Calculated properties

[DFT-PBEsol] Ca6Pb2NF (#225): bulk elastic modulus = 47 GPa
[PET-OMAD-S (machine-learned potential)] IrCo2Si3 (#123): bulk elastic modulus = 242 GPa
[DFT-PBEsol] HfZrCr2Mo2 (#44): bulk elastic modulus = 202 GPa
[rVV10] HfPtTi2S8 (#156): bulk elastic modulus = 43 GPa
[DFT-PBEsol] Ba4Ge3O10 (#139): bulk elastic modulus = 130 GPa
[PET-OMat-S (machine-learned potential)] NbMo5Pt2 (#115): bulk elastic modulus = 239 GPa
[DFT-r2SCAN] Ta3Cu (#65): bulk elastic modulus = 192 GPa
[DFT-PBEsol] HfZr3Pd2 (#99): bulk elastic modulus = 138 GPa
[DFT-PBEsol] Be3HgS3Se (#156): bulk elastic modulus = 78 GPa
[SevenNet-l3i5 (machine-learned potential)] CaRhSn5 (P4/mmm): bulk elastic modulus = 62 GPa
[DFT-PBEsol] Ba4CaTe5 (#166): bulk elastic modulus = 34 GPa
[DFT-PBEsol] SrNi2Sb2 (#164): bulk elastic modulus = 82 GPa
[GAM] CaNiPt2Al2 (Cmmm): bulk elastic modulus = 118 GPa
[PET-MAD-S 1.6 (machine-learned potential)] CGe2Pb3Si2 (Cm): bulk elastic modulus = 62 GPa
[DFT-PBEsol] Cs5CuAs2 (#166): bulk elastic modulus = 17 GPa
[rVV10] Ni5SbTe2 (#139): bulk elastic modulus = 50 GPa
[HISS] La2AgIn3 (P3m1): bulk elastic modulus = 60 GPa
[PET-OMAD-S (machine-learned potential)] HfZrC (#156): bulk elastic modulus = 122 GPa
[rev-vdW-DF2] ZnSiN2 (#160): bulk elastic modulus = 175 GPa
[DFT-PBEsol] Hf3Sb (#221): bulk elastic modulus = 122 GPa
[DFT-HSE06] CuBSSe (Cc): bulk elastic modulus = 105 GPa
[MACE-MPA-0 (machine-learned potential)] CaSc2HfO6 (R-3): bulk elastic modulus = 96 GPa
[DFT-PBEsol] SrAg2PbGe (#44): bulk elastic modulus = 58 GPa
[PET-OMAD-S (machine-learned potential)] Ti3Ir2Si3 (#189): bulk elastic modulus = 167 GPa
[DFT-PBEsol] Sc2VC2 (#15): bulk elastic modulus = 142 GPa
[DFT-PBEsol] IrRhAl2 (#67): bulk elastic modulus = 211 GPa
[DFT-PBEsol] CsKLi2ZrSe4 (#3): bulk elastic modulus = 16 GPa
[SevenNet-l3i5+D3(BJ) (machine-learned potential)] Na2AlGaTe4 (#121): bulk elastic modulus = 28 GPa
[PET-OMAD-S (machine-learned potential)] LuIn4GaN6 (#12): bulk elastic modulus = 179 GPa
[DFT (LDA)] Hg5Se2Te3 (#160): bulk elastic modulus = 49 GPa
[PET-MAD-S 1.6 (machine-learned potential)] Hg3Be3Se4Te2 (#156): bulk elastic modulus = 51 GPa
[PET-MAD-S 1.6+D3(BJ) (machine-learned potential)] FrRbKNaOBr2 (#44): bulk elastic modulus = 16 GPa